First-principles data

| formula | case | functional | remark | result |
|---|---|---|---|---|
| atomic Ti adsorbed on the Si/Ti-terminated (001) facet of TiSi (structure type FeB) | ideal surface with the energetically preferred termination | r2SCAN | not checked against measurements; its lowest form is Ti on Si's site plus Si adatom; a lower path may exist; may include the magnetism of the slab's underside; uses lower magnetic states in which it wasn't relaxed; this ideal face wouldn't be stable in equilibrium | Vineyard hopping prefactor ν across [010] 8.2 THz; imaginary frequency at the top of the migration barrier across [010], given as a positive number 3.5 THz |
| Ni vacancy on Si-terminated fluorite NiSi2(311) | ideal surface with the energetically preferred termination | r2SCAN | not checked against measurements; its lowest form is Si vacancy plus Si on Ni's site; a lower path may exist; a lower form of the defect may exist; may depend on the cell's size; this ideal face wouldn't be stable in equilibrium | attempt frequency ν_0 (Vineyard) along [0-11] 410 THz; magnitude of the imaginary phonon frequency at the diffusion saddle point, along [0-11] 2.7 THz |
| the Al vacancy on Al/Cu-terminated C2/m CuAl(20-1) | top atoms shifted to the lowest form found in the cut's own cell, cell with β = 125° | r2SCAN | not checked against measurements; its lowest form is Cu vacancy plus Cu on Al's site; this form of the face wouldn't be stable in equilibrium | attempt frequency ν_0 (Vineyard) along [0-10] 7.7 THz; magnitude of the imaginary phonon frequency at the diffusion saddle point, along [0-10] 1.6 THz |
| gold vacancy at the aluminum/gold-terminated (10-1) face of AuAl in the P21/m structure | cut: ideal, termination: lowest energy, cell angle β: 92° | r2SCAN | not checked against measurements; a lower path may exist; this ideal face wouldn't be stable in equilibrium | attempt frequency ν_0 (Vineyard) along [010] 110 THz; magnitude of the imaginary phonon frequency at the diffusion saddle point, along [010] 0.6 THz |
| Ni adatom on Al-terminated D513 Ni2Al3(10-10) | ideal surface with the energetically preferred termination | r2SCAN | not checked against measurements; a lower form of the defect may exist; uses lower magnetic states in which it wasn't relaxed | attempt frequency ν_0 (Vineyard) along [010] 67 THz; magnitude of the imaginary phonon frequency at the diffusion saddle point, along [010] 1.3 THz |
| Y vacancy on Al-terminated D019 Al3Y(10-11) | ideal surface with the energetically preferred termination | r2SCAN | not checked against measurements; its lowest form is Al vacancy plus Al on Y's site; a lower path may exist; this ideal face wouldn't be stable in equilibrium | Vineyard hopping prefactor ν across [010] 1200 THz; imaginary frequency at the top of the migration barrier across [010], given as a positive number 1.4 THz |
| Al vacancy on Al-terminated D023 Al3Zr(110) | ideal surface with the energetically preferred termination | r2SCAN | not checked against measurements | Vineyard hopping prefactor ν across [-110] 12 THz; imaginary frequency at the top of the migration barrier across [-110], given as a positive number 2.1 THz |
| Pd adatom on Pd2Si(10-10) (Fe2P prototype, Pd/Si termination) | ideal surface with the energetically preferred termination | r2SCAN | not checked against measurements; the vibrations may not be converged with the k-points; the crystal distorts easily, so it may depend on the cell; may be far off, as the crystal is nearly unstable | attempt frequency ν_0 (Vineyard) along [001] 0.42 THz |
| the Si adatom on Lu/Si-terminated CrB-type LuSi(001) | ideal cut | r2SCAN | not checked against measurements; this ideal face wouldn't be stable in equilibrium | attempt frequency ν_0 (Vineyard) along [100] 40 THz; magnitude of the imaginary phonon frequency at the diffusion saddle point, along [100] 3.0 THz |
| Si vacancy on Si-terminated fluorite CoSi2(311) | ideal surface with the energetically preferred termination | r2SCAN | not checked against measurements; the vibrations may not be converged with the k-points; this ideal face wouldn't be stable in equilibrium | attempt frequency ν_0 (Vineyard) along [0-11] 0.54 THz |
| vacancy left by removing one Si atom from the Si-terminated (10-11) surface of C40 TaSi2 | lowest-energy surface reconstruction found within the (1×1) cell | r2SCAN | not checked against measurements; its lowest form is 2 × Si vacancy plus Si adatom; a lower path may exist | Vineyard hopping prefactor ν across [010] 26 THz; imaginary frequency at the top of the migration barrier across [010], given as a positive number 3.1 THz |
| the Al adatom on Al-terminated D513 Cu2Al3(0001) | ideal cut | r2SCAN | not checked against measurements; another, rearranged cut of this plane is lower; this ideal face wouldn't be stable in equilibrium | harmonic transition state theory attempt frequency 58 THz; abs(ν_imag) at the saddle point 1.4 THz |
| surface vacancy in fcc Ir(210) | ideal bulk-truncated surface | r2SCAN | not checked against measurements; this ideal face wouldn't be stable in equilibrium | attempt frequency ν_0 (Vineyard) along [001] 18 THz; magnitude of the imaginary phonon frequency at the diffusion saddle point, along [001] 0.5 THz |
| aluminum adatom on the aluminum-terminated (101) face of D0_22-type Al3Hf | ideal surface with the energetically preferred termination | r2SCAN | not checked against measurements | attempt frequency ν_0 (Vineyard) along [010] 32 THz; magnitude of the imaginary phonon frequency at the diffusion saddle point, along [010] 2.2 THz |
| Si vacancy on the Si termination of I4/mmm-phase Pt2Si(001) | ideal surface with the energetically preferred termination | r2SCAN | not checked against measurements; this ideal face wouldn't be stable in equilibrium | harmonic transition state theory attempt frequency 35 THz; abs(ν_imag) at the saddle point 2.4 THz |
| atomic Si(ads) on the Si-terminated (011) plane of MnP-type NiSi | ideal surface with the energetically preferred termination | r2SCAN | not checked against measurements | Vineyard hopping prefactor ν across [100] 1.4 THz; imaginary frequency at the top of the migration barrier across [100], given as a positive number 1.9 THz |
| surface vacancy in fcc Al(110) | ideal bulk-truncated surface | r2SCAN | not checked against measurements; this ideal face wouldn't be stable in equilibrium | Vineyard hopping prefactor ν across [-110] 24 THz; imaginary frequency at the top of the migration barrier across [-110], given as a positive number 2.4 THz |